DFT results

According to rev-vdW-DF2//r2SCAN+rVV10, the reaction O-H* + MoO2Cl2 → O-MoO2Cl* + HCl at a full inhibitor layer of 3-hexyne (bound by hexyne + H* → C6H11*; 2.5 per nm²), less one molecule per cell, on a-HfO2 with an OH site density of 6.7 sites/nm² (cell footprint 1.19 nm²) (remark: not checked against measurements; one patch of a glass that a learned potential made) has a reaction energy from the separated reactants to the adsorbed products of -0.99 eV and a reaction energy between isolated reactants and isolated products of -0.48 eV.
According to optB88-vdW//r2SCAN+rVV10, the reaction Cl* + Hf(MeCp)2Me(OMe) → OMe* + Hf(MeCp)2MeCl (Hf(MeCp)2Me(OMe) = methoxo(methyl)bis(methylcyclopentadienyl)hafnium) on α-cristobalite SiO2(101) with 4.9 Cl per nm² (1.63 nm² cell) (remark: not checked against measurements) has a reaction energy from the separated reactants to the adsorbed products of -1.31 eV, a reaction energy between isolated reactants and isolated products of -0.71 eV and a desorption energy E_des of the gas-phase product of 0.61 eV.
According to r2SCAN+rVV10, the reaction MoCl5 → MoCl4* + Cl* at a full inhibitor layer of imidazole (bound by imidazole → C3H3N2* + ½ H2; 6.1 per nm²) on bare W(110) (1.48 nm² cell) (remark: not checked against measurements; other bonds change too; the inhibitors move aside, over an unknown barrier) has a reaction energy from the separated reactants to the adsorbed products of -2.67 eV.
At the rev-vdW-DF2//r2SCAN+rVV10 level, the reaction Co(CO)3(NO) → Co(CO)2(NO)* + CO* at a full inhibitor layer of (dimethylamino)trimethylsilane (bound by SiMe3(NMe2) → SiC5H14N* + ½ H2; 1.9 per nm²) on bare Ru(0001) (1.57 nm² cell) (remark: not checked against measurements; the inhibitors move aside, over an unknown barrier) shows a reaction energy from the separated reactants to the adsorbed products of -3.04 eV.
At the rev-vdW-DF2//r2SCAN+rVV10 level, the reaction Hf(NMe2)4 → C8H23HfN4* + H* (by C-H scission; Hf(NMe2)4 = tetrakis(dimethylamido)hafnium) at a full inhibitor layer of butanoic acid (bound by nPrCOOH → C4H7O2* + ½ H2; 6.1 per nm²), less one molecule per cell, on clean Cu(111) (cell footprint 1.48 nm²) (remark: not checked against measurements; a product has no bond to the surface, and might desorb; the inhibitors move aside, over an unknown barrier) shows a reaction energy from the separated reactants to the adsorbed products of 0.88 eV.
According to r2SCAN+rVV10, the reaction O-H* + CoCp(CO)2 → O-Co(CO)2* + CpH (CoCp(CO)2 = dicarbonyl(cyclopentadienyl)cobalt) on TiN(111), with a full layer of O in the places of the next N, and H on one O in three (0.93 nm² cell) (remark: not checked against measurements; a structure isn't fully relaxed) has a reaction energy from the separated reactants to the adsorbed products of -0.18 eV and a desorption energy E_des of the gas-phase product of 0.85 eV.
According to optB88-vdW//r2SCAN+rVV10, the reaction Ru(tmm)(CO)3 → Ru(tmm)(CO)2* + CO (Ru(tmm)(CO)3 = tricarbonyl(trimethylenemethane)ruthenium) at a full inhibitor layer of aniline (bound by aniline + OH* → C6H6N* + H2O; 2.7 per nm²) on amorphous MoO3 with 4.1 OH per nm² (a model of molybdenum's native oxide) (1.46 nm² cell) (remark: not checked against measurements; a structure isn't fully relaxed; one patch of a glass that a learned potential made) has a reaction energy between isolated reactants and isolated products of 0.59 eV.
At the rev-vdW-DF2//r2SCAN+rVV10 level, the reaction F* + Hf(MeCp)2Me(OMe) → Me* + Hf(MeCp)2F(OMe) (Hf(MeCp)2Me(OMe) = methoxo(methyl)bis(methylcyclopentadienyl)hafnium) on amorphous Al2O3 with 7.2 F per nm² (2.22 nm² cell) (remark: not checked against measurements; one patch of a glass that a learned potential made; other bonds change too; the slab has a lower form) shows a reaction energy between isolated reactants and isolated products of -0.08 eV and a desorption energy E_des of the gas-phase product of 1.00 eV.